Computed values

[r2SCAN+rVV10 with HSE06 band edges] monolayer PbI2 on Pd(111) (remark: the sheet didn't stay whole; this method failed a lab check: a barrier's change between two contacts, against spectra): p-type barrier height = 1.80 eV
[r2SCAN+rVV10] K3Sb (10-10)/RbTmO2 (0001) junction, fit 2: work of interfacial separation = 0.606 J/m^2, d_min (film–substrate) = 2.57 Å, interfacial dipole = 1.54 eV